Simulation summary

r²SCAN+rVV10 on rescaled PBEsol geometries gives molybdenum as a solute on the (111) face of Ir (Fm3̄m, #225) (surface: vicinal (332) (unreconstructed), step: B (close-packed, triangular microfacet), terrace width: 12.5 Å, coverage: 1 Mo/8.1 Å of step, configuration: step-attached adatom) a local magnetic moment on Mo of 0.0 Bohr magnetons.